Q: What does a calculation of effective masses (r2SCAN on HSE06's structure, without spin-orbit coupling) give for ordered Ge0.5Si0.5S2 [I222]?
A: The distance from the electrons' edge to the other spin's is 0.00 eV, the electrons' distance to the next band at their edge is 1.18 eV, the holes' least distance to the next band, among the states near their edge is 0.73 eV, the hole mass in the lightest direction is 1.26 mₑ, the distance from the holes' edge to the other spin's is 0.00 eV and the holes' distance to the next band at their edge is 1.02 eV.

Task: estimate the a calculation of effective masses (r2SCAN on HSE06's structure, without spin-orbit coupling) result for As1 In1 Mg2 N4 [Pmn21].
Answer: distance from the electrons' edge to the other spin's 0.00 eV, electrons' distance to the next band at their edge 2.01 eV, holes' least distance to the next band, among the states near their edge 0.09 eV, hole mass in the lightest direction 0.87 mₑ, hole mass in the heaviest direction 9.52 mₑ and distance from the holes' edge to the other spin's 0.00 eV

Task: estimate the a calculation of effective masses (r2SCAN on HSE06+D3's structure, without spin-orbit coupling) result for wurtz-stannite Li2CdGeS4.
Answer: distance from the electrons' edge to the other spin's 0.00 eV, electrons' distance to the next band at their edge 0.52 eV, holes' least distance to the next band, among the states near their edge 0.01 eV, hole mass in the lightest direction 0.81 mₑ, hole mass in the heaviest direction 3.08 mₑ and distance from the holes' edge to the other spin's 0.00 eV

Task: estimate the a calculation of effective masses (r2SCAN on HSE06's structure, without spin-orbit coupling) result for the indium niobium oxide InNbO3 [C2/m].
Answer: distance from the electrons' edge to the other spin's 0.00 eV, electrons' distance to the next band at their edge 0.31 eV, holes' least distance to the next band, among the states near their edge 0.26 eV, hole mass in the lightest direction 1.83 mₑ, hole mass in the heaviest direction 3.28 mₑ and distance from the holes' edge to the other spin's 0.00 eV

Q: What does r2SCAN meta-GGA give for BiScTe3 [R3m]?
A: The distance from the electrons' edge to the other spin's is 0.00 eV, the electrons' distance to the next band at their edge is 0.70 eV, the holes' least distance to the next band, among the states near their edge is 0.45 eV, the hole mass in the lightest direction is 0.27 mₑ, the hole mass in the heaviest direction is 0.31 mₑ and the distance from the holes' edge to the other spin's is 0.00 eV.

Task: estimate the r2SCAN meta-GGA result for the zirconium tin telluride ZrSnTe4 [Cmc21].
Answer: distance from the electrons' edge to the other spin's 0.00 eV, electrons' distance to the next band at their edge 0.00 eV, holes' least distance to the next band, among the states near their edge 0.30 eV, hole mass in the lightest direction 0.22 mₑ, hole mass in the heaviest direction 0.88 mₑ and distance from the holes' edge to the other spin's 0.00 eV

Q: What does a calculation of effective masses (r2SCAN on HSE06+D3's structure, without spin-orbit coupling) give for wurtzite-stannite Cu2HgSiS4?
A: The distance from the electrons' edge to the other spin's is 0.00 eV, the electrons' distance to the next band at their edge is 0.59 eV, the holes' least distance to the next band, among the states near their edge is 0.04 eV, the hole mass in the lightest direction is 0.58 mₑ, the hole mass in the heaviest direction is 2.32 mₑ and the distance from the holes' edge to the other spin's is 0.00 eV.

Task: estimate the r2SCAN meta-GGA result for the rubidium silver bismuth chloride Rb2AgBiCl6 [Fm-3m].
Answer: distance from the electrons' edge to the other spin's 0.00 eV, electrons' distance to the next band at their edge 1.99 eV, holes' least distance to the next band, among the states near their edge 0.65 eV, hole mass in the lightest direction 0.45 mₑ, hole mass in the heaviest direction 0.45 mₑ and distance from the holes' edge to the other spin's 0.00 eV

Task: estimate the a calculation of effective masses (r2SCAN on HSE06's structure, without spin-orbit coupling) result for Al2 Ge1 N4 Zn1 [Pmn21].
Answer: distance from the electrons' edge to the other spin's 0.00 eV, electrons' distance to the next band at their edge 2.22 eV, holes' least distance to the next band, among the states near their edge 0.01 eV, hole mass in the lightest direction 0.82 mₑ, hole mass in the heaviest direction 7.17 mₑ and distance from the holes' edge to the other spin's 0.00 eV